Simulation summary

tetragonal NaYTe₄O₁₀ in P4₂/nbc, no. 133 / r²SCAN+rVV10 / cohesion energy: 4.48 eV/atom
monoclinic lithium zinc phosphate in Cc, no. 9 / r²SCAN+rVV10 / cohesion energy: 4.96 eV/atom
Nb3Ir in Pm-3n / r²SCAN / cohesion energy: 7.07 eV/atom
orthorhombic rhodium(III) sulfide in Pbcn, no. 60 / r²SCAN+rVV10 / cohesion energy: 4.82 eV/atom; vs observed: cohesive energy = 4.61 eV per atom
D022 TiAl3 in I4/mmm / r²SCAN / cohesion energy: 4.30 eV/atom
beta-dimolybdenum nitride / r²SCAN+rVV10 / cohesion energy: 5.97 eV/atom
tetragonal Mo5Si3 in I4/mcm / r²SCAN+rVV10 / cohesion energy: 5.97 eV/atom
orthorhombic CaBi₂ intermetallic in Cmcm, no. 63 / r²SCAN / cohesion energy: 2.84 eV/atom
L12 FePd₃ / r²SCAN / cohesion energy: 4.39 eV/atom
monoclinic Na₂CdGe₂Se₆ in Cc, no. 9 / r²SCAN / cohesion energy: 3.10 eV/atom
orthorhombic cesium triborate in P2₁2₁2₁, no. 19 / r²SCAN+rVV10 / cohesion energy: 6.40 eV/atom
celestine (strontium sulfate) / r²SCAN / cohesion energy: 5.08 eV/atom
Li3N in P6/mmm / r²SCAN / cohesion energy: 2.83 eV/atom
tetragonal GdAg₂ intermetallic in I4/mmm, no. 139 / r²SCAN+rVV10 / cohesion energy: 3.79 eV/atom
monoclinic thallium gallium diselenide in C2/c, no. 15 / r²SCAN / cohesion energy: 3.19 eV/atom
monoclinic strontium chromate in P2₁/c, no. 14 / r²SCAN / cohesion energy: 5.33 eV/atom
carlinite (thallium(I) sulfide) / r²SCAN / cohesion energy: 2.80 eV/atom; vs observed: Tl2S (R-3): cohesive energy = 2.52 eV per atom (heats of formation)
anglesite (lead(II) sulfate) in Pnma, no. 62 / r²SCAN+rVV10 / cohesion energy: 4.57 eV/atom; vs observed: cohesive energy = 2390.4 kJ/mol, or 4.1291 eV per atom (standard enthalpy of atomisation at 298 K)
cubic Laves phase ScIr₂ / r²SCAN+rVV10 / cohesion energy: 7.25 eV/atom
antifluorite dipotassium oxide in Fm-3m, no. 225, with r2SCAN cell and atomic positions / AFQMC / cohesion energy: 2.66 eV/atom; vs observed: cohesive energy = 189.2 kcal/mol, or 2.735 eV per atom (antifluorite)
orthorhombic Be₄Si₂O₇(OH)₂ in Cmc2₁, no. 36 / r²SCAN / cohesion energy: 5.87 eV/atom
c-zirconium dioxide / r²SCAN+rVV10 / cohesion energy: 7.65 eV/atom; vs observed: ZrO2 (phase not stated): cohesive energy = 7.573 eV per atom (heats of formation)
orthorhombic lanthanum tritelluride in Cmcm, no. 63 / r²SCAN / cohesion energy: 3.92 eV/atom
NASICON-type RbTi₂(PO₄)₃ / r²SCAN+rVV10 / cohesion energy: 5.91 eV/atom
LaNiC2 in Amm2 / r²SCAN+rVV10 / cohesion energy: 6.50 eV/atom
C15 GdAl₂ / r²SCAN+rVV10 / cohesion energy: 4.50 eV/atom
C14 LaOs₂ / r²SCAN / cohesion energy: 6.78 eV/atom
SrTa2O6 in Pnma / r²SCAN / cohesion energy: 7.13 eV/atom
CrCl3 in C2/m / r²SCAN / cohesion energy: 3.36 eV/atom; vs observed: CrCl3 (phase not stated): cohesive energy = 3.19 eV per atom (heats of formation)
manganese aluminate spinel / r²SCAN / cohesion energy: 6.04 eV/atom
K2EuSiSe5 in P21/c / r²SCAN / cohesion energy: 3.64 eV/atom
monoclinic SnGeS₃ in P2₁/c, no. 14 / r²SCAN / cohesion energy: 3.62 eV/atom